First-principles data

According to PBEsol on r2SCAN geometries, Mg impurity in VN (P-6m2, #187) (rich limits set by the pure elements or spontaneous vacancies, ignoring other compounds) (remark: the same calculation in r2SCAN missed its lab check; a structure wasn't relaxed in its final electronic state; this route is in doubt) has an equilibrium activation energy of diffusion by V vacancies, from its most stable site (V-rich) of 6.90 eV and an equilibrium activation energy of diffusion by V vacancies, from its most stable site (N-rich) of 4.14 eV.

At the PBEsol on r2SCAN geometries level, Mo impurity in V2N (P-31m, #162) (rich limits set by the pure elements or spontaneous vacancies, ignoring other compounds) (remark: the same calculation in r2SCAN missed its lab check; this route is in doubt) shows an equilibrium activation energy of diffusion by V vacancies, from its most stable site (V-rich) of 5.51 eV and an equilibrium activation energy of diffusion by V vacancies, from its most stable site (N-rich) of 3.82 eV.